Computed values

pristine W(110), tetrakis(dimethylamido)hafnium adsorbed on a full inhibitor layer of chlorotrimethylsilane (bound by SiMe3Cl → SiC3H9* + Cl*; 2.0 per nm²), less one molecule per cell,, 1.48 nm² surface unit cell | r2SCAN+rVV10 (remark: the inhibitors move aside, over an unknown barrier) | d(Hf_ads–W_surf), shortest 2.97 angstrom | height of the precursor's Hf relative to the undisturbed layer's topmost non-H atom -0.7 angstrom | net charge of the adsorbed molecule by Bader charge analysis -0.31 e